{"compound": "orthorhombic Si2CN4", "space_group": "No. 41", "system": "Pd_C center", "method": "HSE", "zero-phonon line energy E_ZPL for capture of an electron by the defect with charge 0 [eV]": 2.94, "reorganization energy for electron capture by the q = 0 defect [eV]": 0.99, "emission maximum assuming radiative electron capture by a center of charge 0 [eV]": 1.95, "photoluminescence linewidth at 300 K for recombination of a conduction-band electron with the defect in charge state 0 [eV]": 0.68}
{"compound": "orthorhombic PbZrO3", "space_group": "No. 55", "system": "Cr_Zr center", "method": "r2SCAN with HSE06 band edges", "remark": "a charge may not be stable; this method missed its lab check on levels", "zero-phonon line energy E_ZPL for capture of an electron by the defect with charge 0 [eV]": 2.63, "reorganization energy for electron capture by the q = 0 defect [eV]": 1.03, "average vibrational quantum for electron capture by a centre of charge 0 [meV]": 69, "lower bound on the Huang–Rhys factor S for electron capture in charge state 0": 15.1, "classical electron capture barrier ΔE_b (initial charge 0) [eV]": 0.62, "photoluminescence linewidth at 300 K for recombination of a conduction-band electron with the defect in charge state 0 [eV]": 0.67}
{"compound": "tetragonal ordered AlSb0.5As0.5", "space_group": "No. 115", "system": "F_i center, alloy with ordered site occupancies", "method": "DD-RSH-CAM", "remark": "not converged with the cell's size; a lower state may be missing; a charge may not be stable; this method missed its lab check on levels", "zero-phonon line energy E_ZPL for capture of an electron by the defect with charge 0 [eV]": 1.01, "reorganization energy for electron capture by the q = 0 defect [eV]": 0.21, "average vibrational quantum for electron capture by a centre of charge 0 [meV]": 39, "classical electron capture barrier ΔE_b (initial charge 0) [eV]": 0.74, "emission maximum assuming radiative electron capture by a center of charge 0 [eV]": 0.80, "photoluminescence linewidth at 300 K for recombination of a conduction-band electron with the defect in charge state 0 [eV]": 0.27}
{"compound": "luzonite Ga3AlAs4", "space_group": "P-43m", "system": "Ta on Al's site, an ordered alloy", "method": "r2SCAN with HSE06 band edges", "zero-phonon line energy E_ZPL for capture of an electron by the defect with charge +1 [eV]": 1.01, "reorganization energy for electron capture by the q = +1 defect [eV]": 0.09, "photoluminescence linewidth at 300 K for recombination of a conduction-band electron with the defect in charge state +1 [eV]": 0.16}
{"compound": "HfZrO4", "space_group": "P-1", "system": "Rh on Hf's site, an ordered alloy", "method": "HSE", "zero-phonon line energy E_ZPL for capture of an electron by the defect with charge 0 [eV]": 3.67, "reorganization energy for electron capture by the q = 0 defect [eV]": 0.83, "average vibrational quantum for electron capture by a centre of charge 0 [meV]": 72, "lower bound on the Huang–Rhys factor S for electron capture in charge state 0": 11.5, "classical electron capture barrier ΔE_b (initial charge 0) [eV]": 2.45, "emission maximum assuming radiative electron capture by a center of charge 0 [eV]": 2.84}
{"compound": "cubic BAs", "system": "Ir_B center", "method": "HSE", "zero-phonon line energy E_ZPL for capture of an electron by the defect with charge +1 [eV]": 1.14}
{"compound": "cubic ordered Ga0.875Al0.125As", "space_group": "No. 216", "system": "Rh_Ga center, ordered alloy, Wyckoff position 4a, coordinated by 4 As at an average distance of 2.46 Å", "method": "r2SCAN with HSE06 band edges", "ZPL for capture of a valence-band hole (initial charge state -1) [eV]": 0.86}
{"compound": "cubic ordered Mg0.25Zn0.75Se", "space_group": "No. 215", "system": "P_Se center, alloy with ordered site occupancies", "method": "DD-RSH-CAM", "remark": "this method missed its lab check on levels", "zero-phonon line energy E_ZPL for capture of an electron by the defect with charge 0 [eV]": 2.26, "reorganization energy for electron capture by the q = 0 defect [eV]": 0.53, "average vibrational quantum for electron capture by a centre of charge 0 [meV]": 32, "lower bound on the Huang–Rhys factor S for electron capture in charge state 0": 16.8, "classical electron capture barrier ΔE_b (initial charge 0) [eV]": 1.41, "emission maximum assuming radiative electron capture by a center of charge 0 [eV]": 1.73}
{"compound": "zinc-blende CdTe", "system": "Si_Cd center", "method": "r2SCAN+rVV10 with HSE06 band edges", "remark": "a charge may not be stable", "ZPL for capture of a valence-band hole (initial charge state +1) [eV]": 0.90, "E_rel (h⁺ capture at q = +1) [eV]": 0.43, "average phonon energy ⟨ħω⟩ for hole trapping at a defect of charge +1 [meV]": 15, "lower bound on the Huang–Rhys factor S for hole capture in charge state +1": 29.0, "classical hole capture barrier (q = +1) [eV]": 0.13, "PL band width W(300 K) for hole capture by the +1 state [eV]": 0.35}
{"compound": "FeSi-type RuSi", "space_group": "P213", "system": "interstitial K", "method": "r2SCAN with HSE06 band edges", "remark": "an unsure finite-size correction; the carriers may be the host's own; a lower state may be missing; the guest may have taken a host atom's site; this method missed its lab check on levels", "ZPL for capture of a valence-band hole (initial charge state 0) [eV]": 0.41}
{"compound": "triclinic ordered GeSe0.25S0.75", "space_group": "No. 2", "system": "Si_S center, ordered alloy, Wyckoff position 2i, coordinated by 3 Ge at an average distance of 2.44 Å", "method": "r2SCAN+rVV10 with HSE06 band edges", "remark": "a charge may not be stable", "zero-phonon line energy E_ZPL for capture of an electron by the defect with charge -1 [eV]": 0.98, "reorganization energy for electron capture by the q = -1 defect [eV]": 0.22, "average vibrational quantum for electron capture by a centre of charge -1 [meV]": 26, "lower bound on the Huang–Rhys factor S for electron capture in charge state -1": 8.6, "classical electron capture barrier ΔE_b (initial charge -1) [eV]": 0.64, "photoluminescence linewidth at 300 K for recombination of a conduction-band electron with the defect in charge state -1 [eV]": 0.26}
{"compound": "Al7BN8", "space_group": "Cm", "system": "interstitial Pt, an ordered alloy", "method": "HSE", "remark": "a lower state may be missing; this method missed its lab check on levels", "zero-phonon line energy E_ZPL for capture of an electron by the defect with charge +1 [eV]": 3.71, "reorganization energy for electron capture by the q = +1 defect [eV]": 0.87, "average vibrational quantum for electron capture by a centre of charge +1 [meV]": 81, "lower bound on the Huang–Rhys factor S for electron capture in charge state +1": 10.8, "classical electron capture barrier ΔE_b (initial charge +1) [eV]": 2.31, "emission maximum assuming radiative electron capture by a center of charge +1 [eV]": 2.84}